{"compound": "clean Ru(0001) surface", "system": "O atom (in CO; bonded to C) of the adsorbed product of the step Ni(CO)4 → Ni(CO)3* + CO*, coverage 0.99 × 10¹⁴ cm⁻²", "method": "PBEsol ΔSCF on r2SCAN+rVV10 geometries", "remark": "not checked against measurements; the product may have lower forms", "O 1s BE shift (after adding the work function of the surface without adsorbates, reference: O attached to C in Ni(CO)4 vapor) [eV]": -3.40}
{"compound": "V_Te + V_Te (adjacent, same plane) in freestanding 1L MoTe2 (2H phase)", "method": "rev-vdW-DF2", "remark": "not checked against measurements", "binding energy Eb (neutral defects, energy cost of separating the pair) [eV]": 0.18}
{"compound": "monoclinic (P21/c) ZrO2 with Al on 6.25% of the cation sites and compensating vacancies on 1.56% of the O sites", "system": "clamped to the polar phase's (001) plane at +2% biaxial strain, in its own lowest orientation, one quasi-random Zr30Al2O63 cell", "method": "GGA-PBEsol", "remark": "not checked against measurements", "mean static dielectric constant at fixed strain": 19.8, "static permittivity normal to the film at fixed strain, with its long axis in the film's plane and its twofold axis in the film's plane": 22.4, "⟨ε∞⟩": 5.15, "smallest eigenvalue of the static εr tensor at zero strain change": 16.9, "median principal value of the static relative permittivity tensor, constant strain": 20.1, "ε_max^S (static, largest principal value)": 22.5}
{"compound": "amorphous carbon-doped silicon oxide (SiCOH) with a methyl/Si molar ratio of unity (represented by Si22C22O33H66)", "system": "reaction Si-CH3 + HF → Si-F + CH4 of one molecule with one Si-CH3 bond, representative scissile bond of 1.84 Å, attacked Si center bearing 3 O and 1 C, departing C bearing 3 H and 1 Si, angled 110°, 111° and 112° from that bond", "method": "r2SCAN+rVV10", "remark": "the glass is a bond-switching model", "ZPE correction to the energy of the reactant complex (relative to the isolated molecule and pristine glass) [eV]": 0.07, "ZPE of the transition state minus that of the free gas and the empty glass [eV]": -0.02, "ΔZPE of reaction (free gas + empty glass → reacted glass + gas-phase by-product) [eV]": 0.04}